Computed values

InGaNAs (No. 156) by MACE-MPA-0 (machine-learned potential) -> minimum optical phonon frequency ω_min at the Γ point (imaginary modes negative) 34.60 cm⁻¹
Hf₂CoN (No. 63), -1.6% uniaxial strain along [010] by r2SCAN -> minimum optical phonon frequency ω_min at the Γ point (imaginary modes negative) 32.76 cm⁻¹
Au4AgSn3 (Pmm2), +1% uniaxial strain along [001] by PBEsol+D3(BJ) -> DOS near E_F (about ±0.2 eV) 0.390 states/eV per atom
wulfenite (PbMoO₄) (No. 88) by PET-OMat-S (machine-learned potential) -> orientation-averaged phonon thermal conductivity at room temperature 0.879 W m⁻¹ K⁻¹, in-plane (⊥ c) lattice thermal conductivity at room temperature 0.923 W m⁻¹ K⁻¹, phonon thermal conductivity along the c-axis at room temperature 0.789 W m⁻¹ K⁻¹, isotopically pure lattice thermal conductivity κ_pure at room temperature, averaged over x, y and z 0.881 W m⁻¹ K⁻¹ [measured: thermal conductivity = 1.5 W/(m K) (same along a and c), thermal conductivity = 1.5 W/(m K) (along c)]
Hg₂Cd₃S₂Te₃ (No. 44), on the lattice of Hg2Zn3S2Te3 by BEEF-vdW -> theoretical band gap 0.0 eV
TaIrRhZn (No. 119) by LAK -> formation energy per atom -0.7 eV atom⁻¹
Ba₂ScAsS₅O (No. 107) by r2SCAN -> mass density 4.339 g/cc, mean NN distance 2.428 Å, unit-cell parameter a 7.044 Å, c-axis lattice parameter 8.806 Å, mean O–neighbor distance (2 nearest neighbors) 1.908 Å, mean S–neighbor distance (2 nearest neighbors) 2.513 Å
Mn₂CoSn₃ (No. 65) by LDA -> formation energy per atom 0.0 eV atom⁻¹